DFT results

crystal, space group, system, theory, remark, result
scandium tungsten silicide (ScW2Si2), No. 127, -, PET-MAD-S 1.6 (machine-learned potential), -, bulk modulus K 197 GPa
Fr6H2BrCl3, No. 8, "ε_biax = +3% in the (100) plane, all other strains zero", PBEsol, without LO-TO splitting, highest Γ-point phonon frequency 501 cm⁻¹
iron gallium boride (Fe2GaB2), No. 65, -, HSE06, -, lowest optical phonon frequency at Γ (imaginary shown as negative) 141.5 cm⁻¹
intermetallic MoCr7, No. 139, -, r2SCAN, without LO-TO splitting, highest Γ-point phonon frequency 336 cm⁻¹
intermetallic HfTiPd, No. 129, constrained to the HfTiCu lattice, vdW-DF3-opt2, -, "near-Fermi-level density of states (DOS, window half-width ≈ 0.2 eV) 0.833 states/eV per atom"
cadmium beryllium telluride (Cd4BeTe5), No. 160, -, MACE-MPA-0+D3(BJ) (machine-learned potential), -, bulk modulus K 44 GPa
HgZn4Se4Te, Imm2, -, Stillinger-Weber (force field), without LO-TO splitting, highest Γ-point phonon frequency 325 cm⁻¹
intermetallic Sc3Ru2Pt, No. 123, -, SevenNet-0 (machine-learned potential), -, C44 28.40 GPa; isotropic Poisson ratio (VRH) 0.403; isotropic aggregate VP 4.796 km/s; transverse sound velocity vt of the polycrystalline aggregate 1.930 km/s; θD from elastic constants 253.0 K
gold aluminum telluride (AuAlTe2), No. 122, -, AM05, doubtful: the gap is so narrow that the bands may be inverted, electron effective mass 0.04 m_0
CsLiPtF6, P312, -, r2SCAN, without LO-TO splitting, highest Γ-point phonon frequency 589 cm⁻¹
intermetallic Rh3CuTi4, No. 123, -, BLYP, doubtful: it includes the strain energy of another functional's geometry, formation energy from the elements -0.58 eV per atom
Ba5PbSr2Ta4O18, No. 174, -, PBEsol, -, computed E_gap 3.59 eV